DFT results

Task: estimate the PBE result for rhombohedral PbEuTe₂ [#166] ([0001] axis strained by +1.6%, remaining dimensions unchanged).
Answer: largest spin moment on one atom 6.642 μB, energy relative to the unstrained cell 1.239 meV/atom and uniaxial stress, positive in tension 0.859 GPa

Task: estimate the r2SCAN result for orthorhombic Mn₂NaKF₇ [#74].
Answer: largest spin moment on one atom 4.460 μB

Q: What does r2SCAN give for orthorhombic TiVNaO₄ [#62]?
A: The largest spin moment on one atom is 1.790 μB.

Task: estimate the BLYP result for a sheet of VS2.
Answer: largest spin moment on one atom 0.790 μB

Task: estimate the PBE result for LaNiIn4 [Cmcm].
Answer: largest spin moment on one atom 0.000 μB

Q: What does r2SCAN give for orthorhombic V₂NaRb₃O₇ [#20]?
A: The largest spin moment on one atom is 0.000 μB.

Task: estimate the PBE result for tetragonal VCaS₃ [#99] (magnetic moments reversed on every other (100) plane).
Answer: largest spin moment on one atom 0.001 μB

Task: estimate the PBEsol result for orthorhombic CoPt₅Si₂Ge [#38] (remark: doubtful).
Answer: largest spin moment on one atom 0.166 μB

Task: estimate the LDA result for TiHf2NbO8 [Cmm2] (+1.5% shear strain between [001] and [100]).
Answer: largest spin moment on one atom 0.377 μB, energy relative to the unstrained cell 0.809 meV/atom and shear stress 1.511 GPa

Task: estimate the PBE result for tetragonal CoFe₄B₂Si [#140].
Answer: largest spin moment on one atom 1.650 μB

Task: estimate the r2SCAN result for triclinic Sb₄CoNi₃O₁₂ [#2].
Answer: largest spin moment on one atom 2.620 μB

Q: What does r2SCAN give for tetragonal ZnMnTe₂ [#115]?
A: The largest spin moment on one atom is 4.224 μB.